First-principles data

Q: What does MACE-MPA-0 (machine-learned potential) give for Ta-site As (As_Ta) in B1 TaC (substituted fraction x = 1/27)?
A: The substitution energy is 5.29 eV.

Task: estimate the r2SCAN+rVV10 result for Sb-site In (In_Sb) (3-fold site) in Sb₂AsS₂ in C2/m, #12 (substituted fraction x = 1/12) (remark: doubtful: it includes the strain energy of another functional's geometry).
Answer: substitution energy 0.16 eV

Task: estimate the r2SCAN meta-GGA result for Zn-site Mg (Mg_Zn) in TaNi₉Zn₂ in P4/mmm, #123 (substituted fraction x = 1/8) (remark: doubtful: it includes the strain energy of another functional's geometry).
Answer: substitution energy 0.25 eV

Task: estimate the TM result for Zr substituting for Ta (site 2 of 2) in Ti3Ta2NbRu6 in P4mm (1 in 4) (remark: doubtful: it includes the strain energy of another functional's geometry).
Answer: substitution energy -0.59 eV

Task: estimate the r2SCAN meta-GGA result for Nb-site Al (Al_Nb) in Zr₃NbTe₈ in R3̄m, #166 (substituted fraction x = 1/4) (remark: doubtful: it includes the strain energy of another functional's geometry).
Answer: substitution energy 0.64 eV

Q: What does DFT (PBEsol) give for Sr substituting for Ba in Ba2InTaO6 in Fm-3m (1 in 8)?
A: The substitution energy is 0.27 eV.

Task: estimate the PET-OMAD-S (machine-learned potential) result for Ta-site Hf (Hf_Ta) in Ta₂Si in I4/mcm, #140 (substituted fraction x = 1/16).
Answer: substitution energy -0.23 eV

Q: What does MACE-MPA-0 (machine-learned potential) give for As-site S (S_As) (site 2 of 2) in Ga₅N₂PAs₂ in R3m, #160 (substituted fraction x = 1/8)?
A: The substitution energy is -0.82 eV.

Task: estimate the MS1 result for Hf-site Bi (Bi_Hf) (site 2 of 3) in Hf₃ZrS₅Se₃ in P3m1, #156 (substituted fraction x = 1/9) (remark: doubtful: it includes the strain energy of another functional's geometry).
Answer: substitution energy 5.00 eV

Q: What does BEEF-vdW give for Sb substituting for S (4-fold site) in TiVS3 in P21/m (1 in 18) (remark: doubtful: it includes the strain energy of another functional's geometry)?
A: The substitution energy is 2.49 eV.

Q: What does PET-OMAD-S (machine-learned potential) give for In-site Ge (Ge_In) in Pt₇In in Fm3̄m, #225 (substituted fraction x = 1/4)?
A: The substitution energy is 0.19 eV.

Q: What does r2SCAN+D3(BJ)-ATM give for Se substituting for Sb in Ga5AlP4Sb2 in Pmm2 (1 in 8)?
A: The substitution energy is -0.14 eV.

Task: estimate the r2SCAN+SOC result for Mo-site Pd (Pd_Mo) in Mo₂Ga₂C in P6₃/mmc, #194 (substituted fraction x = 1/16) (remark: doubtful: it includes the strain energy of another functional's geometry).
Answer: substitution energy 0.55 eV

Task: estimate the HSE06 hybrid DFT result for H-site O (O_H) in a sheet of LuHCl (substituted fraction x = 1/8) (remark: doubtful: it includes the strain energy of another functional's geometry).
Answer: substitution energy -5.07 eV

Task: estimate the SG4 result for In-site Cu (Cu_In) (site 2 of 2) in super-Cmcm InSb (substituted fraction x = 1/12) (remark: doubtful: it includes the strain energy of another functional's geometry).
Answer: substitution energy 0.77 eV

Task: estimate the BLYP result for In-site Mg (Mg_In) in SrScPt₂In in I4̄m2, #119 (substituted fraction x = 1/5) (remark: doubtful: it includes the strain energy of another functional's geometry).
Answer: substitution energy -0.56 eV

Task: estimate the r2SCAN meta-GGA result for Cd-site Y (Y_Cd) in chalcopyrite CdGeAs₂ (substituted fraction x = 1/10).
Answer: substitution energy -0.81 eV

Q: What does DFT (PBEsol) give for Y substituting for Ti in geikielite (MgTiO3) in R-3 (1 in 8)?
A: The substitution energy is 2.67 eV.

Q: What does DFT (PBEsol) give for V substituting for Mn in L12 MnNi3 in Pm-3m (1 in 8)?
A: The substitution energy is -0.82 eV.

Q: What does PET-OMat-S (machine-learned potential) give for vanadium-site In (In_V) in V₄PS₈ in F4̄3m, #216 (substituted fraction x = 1/8)?
A: The substitution energy is 1.48 eV.

Task: estimate the DFT (PBEsol) result for Ga-site Ta (Ta_Ga) in GaS in R3̄m, #166 (substituted fraction x = 1/14) (remark: doubtful: it includes the strain energy of another functional's geometry).
Answer: substitution energy 2.43 eV

Task: estimate the SevenNet-l3i5 (machine-learned potential) result for O-site N (N_O) in LaTiO₃ in R3̄c, #167 (substituted fraction x = 1/18).
Answer: substitution energy 2.23 eV

Q: What does r2SCAN+rVV10+SOC give for Si-site As (As_Si) in Mn5Si3-type Zr₅Si₃ in P6₃/mcm, #193 (substituted fraction x = 1/12) (remark: doubtful: it includes the strain energy of another functional's geometry)?
A: The substitution energy is -0.77 eV.

Task: estimate the TM result for Ge-site In (In_Ge) in SnGe₂As₄ in P4̄2m, #111 (substituted fraction x = 1/8) (remark: doubtful: it includes the strain energy of another functional's geometry).
Answer: substitution energy 0.14 eV